HSE run on Z-phase TaCrN (space group No. 129), (100) in-plane biaxial strain of -0.5% finished: electronic density of states near the Fermi level (within about 0.2 eV) = 0.269 states/eV per atom, E_strain = 1.068 meV per atom, average in-plane stress (tensile positive) = -3.221 GPa
rSCAN run on Y2AgSi (space group No. 225) finished: electronic density of states near the Fermi level (within about 0.2 eV) = 0.731 states/eV per atom, average electron speed at the Fermi level = 3.104 10⁵ m/s
AM05 run on La3SnO (space group No. 221), (001) in-plane biaxial strain of +0.8% finished: electronic density of states near the Fermi level (within about 0.2 eV) = 0.971 states/eV per atom, E_strain = 1.401 meV per atom, average in-plane stress (tensile positive) = 1.204 GPa
MS-B86bl run on Hf3C2N (space group P-3m1), +5.4% shear strain between [0001] and [1-100] finished: electronic density of states near the Fermi level (within about 0.2 eV) = 0.153 states/eV per atom, E_strain = 22.62 meV per atom, shear stress σs = 11.24 GPa
GGA-PBEsol run on W4Mo (space group No. 69), uniaxially strained by +2.4% along [010], zero transverse strain finished: electronic density of states near the Fermi level (within about 0.2 eV) = 0.509 states/eV per atom, E_strain = 13.45 meV per atom, uniaxial normal stress (compression negative) = 11.34 GPa
GGA-PBEsol run on La2CoNiO6 (space group R-3) finished: electronic density of states near the Fermi level (within about 0.2 eV) = 0.638 states/eV per atom, spin polarisation in the vicinity of the Fermi level = -56.08 %, maximum spin magnetic moment on a single atom = 0.923 μB
r²SCAN run on Co4AlIn2Ge (space group Pmmm) finished: electronic density of states near the Fermi level (within about 0.2 eV) = 0.413 states/eV per atom, spin polarisation in the vicinity of the Fermi level = 0.87 %, maximum spin magnetic moment on a single atom = 0.908 μB
LAK run on Ti4RhCu3 (space group No. 99) finished: electronic density of states near the Fermi level (within about 0.2 eV) = 0.639 states/eV per atom
rSCAN run on Hf2Ga (space group I4/mmm) finished: electronic density of states near the Fermi level (within about 0.2 eV) = 0.364 states/eV per atom, average electron speed at the Fermi level = 6.171 10⁵ m/s
r²SCAN run on Lu2AsTe (space group No. 166) finished: electronic density of states near the Fermi level (within about 0.2 eV) = 0.342 states/eV per atom, average electron speed at the Fermi level = 6.575 10⁵ m/s
WC run on TaWSi2 (space group Pm), on the lattice of TaWAl2 finished: electronic density of states near the Fermi level (within about 0.2 eV) = 0.608 states/eV per atom, average electron speed at the Fermi level = 3.630 10⁵ m/s
r²SCAN run on V5RuGa2 (space group No. 115) finished: electronic density of states near the Fermi level (within about 0.2 eV) = 1.014 states/eV per atom
PBEsol+SOC run on Eu3InO (space group No. 221) finished: electronic density of states near the Fermi level (within about 0.2 eV) = 3.150 states/eV per atom, maximum spin magnetic moment on a single atom = 6.538 μB, max. abs. orbital moment on a single atom = 0.443 μB
r²SCAN run on ZrCo2Si2 (space group No. 139) finished: electronic density of states near the Fermi level (within about 0.2 eV) = 0.433 states/eV per atom, orientationally averaged unscreened plasma frequency = 4.442 eV, ωp (basal plane) = 3.738 eV, intraband plasma frequency ωp (E ∥ c) = 5.590 eV, directionally averaged resistivity–mean free path product = 12.82 10⁻¹⁶ Ω m², resistivity–mean free path product in the basal plane = 16.79 10⁻¹⁶ Ω m²
HSE run on SrCaPt3Zn (space group R3m), +0.75% uniaxial strain along [1-100] finished: electronic density of states near the Fermi level (within about 0.2 eV) = 0.243 states/eV per atom, E_strain = 0.559 meV per atom, uniaxial normal stress (compression negative) = 1.177 GPa
rSCAN run on Pd2GeSi (space group No. 99) finished: electronic density of states near the Fermi level (within about 0.2 eV) = 0.239 states/eV per atom
LDA run on LaPdCuZn (space group R3m), -3.6% biaxial strain in the (11-20) plane finished: electronic density of states near the Fermi level (within about 0.2 eV) = 0.573 states/eV per atom, average electron speed at the Fermi level = 4.890 10⁵ m/s
r²SCAN run on AgSc2Au (space group No. 225), lattice parameters set to MgSc2Au values finished: electronic density of states near the Fermi level (within about 0.2 eV) = 0.693 states/eV per atom, average electron speed at the Fermi level = 4.725 10⁵ m/s, orientationally averaged unscreened plasma frequency = 4.680 eV, directionally averaged resistivity–mean free path product = 11.81 10⁻¹⁶ Ω m²
r2SCAN+D3(BJ) run on La3CAs (space group Pm-3m) finished: electronic density of states near the Fermi level (within about 0.2 eV) = 0.692 states/eV per atom
GGA-PBEsol run on MgScTa (space group No. 107), lattice parameters set to MgScZr values finished: electronic density of states near the Fermi level (within about 0.2 eV) = 0.957 states/eV per atom, average electron speed at the Fermi level = 2.752 10⁵ m/s, orientationally averaged unscreened plasma frequency = 3.212 eV, ωp (basal plane) = 3.786 eV, intraband plasma frequency ωp (E ∥ c) = 1.508 eV, directionally averaged resistivity–mean free path product = 16.29 10⁻¹⁶ Ω m²
r²SCAN run on WZn2Ag (space group No. 123) finished: electronic density of states near the Fermi level (within about 0.2 eV) = 0.292 states/eV per atom, orientationally averaged unscreened plasma frequency = 5.878 eV, ωp (basal plane) = 6.175 eV, intraband plasma frequency ωp (E ∥ c) = 5.235 eV, directionally averaged resistivity–mean free path product = 12.42 10⁻¹⁶ Ω m², resistivity–mean free path product in the basal plane = 11.62 10⁻¹⁶ Ω m²
LDA run on Hf3S2SeTe3 (space group R3), -2% biaxial strain in the (0001) plane finished: electronic density of states near the Fermi level (within about 0.2 eV) = 0.275 states/eV per atom
HSE run on HfTa3Rh4 (space group No. 8) finished: electronic density of states near the Fermi level (within about 0.2 eV) = 0.514 states/eV per atom
BLYP+SOC run on ZnZrIrNi (space group No. 216), lattice parameters set to MgZrIrNi values finished: electronic density of states near the Fermi level (within about 0.2 eV) = 0.685 states/eV per atom
HSE run on LaHfPt2Ge2 (space group P-3m1) finished: electronic density of states near the Fermi level (within about 0.2 eV) = 0.311 states/eV per atom, G_VRH = 56.40 GPa, E_VRH = 147.8 GPa, C11 = 258.2 GPa, C12 = 114.3 GPa, C13 = 77.69 GPa
HLE17 run on MgCuZn2 (space group No. 123) finished: electronic density of states near the Fermi level (within about 0.2 eV) = 0.243 states/eV per atom, average electron speed at the Fermi level = 11.98 10⁵ m/s
LDA (VWN) run on CoSi (space group Pnma), +2.4% biaxial strain in the (001) plane, other dimensions held finished: electronic density of states near the Fermi level (within about 0.2 eV) = 0.675 states/eV per atom
HSE run on RuGe (space group No. 166) finished: electronic density of states near the Fermi level (within about 0.2 eV) = 0.984 states/eV per atom, average electron speed at the Fermi level = 3.376 10⁵ m/s
HSE run on VMoC2 (space group No. 160), lattice parameters set to TiMoC2 values finished: electronic density of states near the Fermi level (within about 0.2 eV) = 0.407 states/eV per atom, average electron speed at the Fermi level = 4.358 10⁵ m/s
r²SCAN run on WNbCSn (space group P-6m2) finished: electronic density of states near the Fermi level (within about 0.2 eV) = 0.623 states/eV per atom
r2SCAN+SOC run on ScCuZn2 (space group No. 225) finished: electronic density of states near the Fermi level (within about 0.2 eV) = 0.350 states/eV per atom, average electron speed at the Fermi level = 5.876 10⁵ m/s
HSE run on PdSn2 (space group No. 140) finished: electronic density of states near the Fermi level (within about 0.2 eV) = 0.367 states/eV per atom